{"formula": "NiWP2", "sg": "P6_3/mmc", "xc": "r2SCAN+rVV10", "average DOS within approximately ±0.2 eV of the Fermi level [states/eV per atom]": 0.234}
{"formula": "hydrogen bromide (HBr)", "sg": "Fm-3m", "case": "at 1.5 GPa", "xc": "r2SCAN+rVV10", "calculated E_g [eV]": 0.00}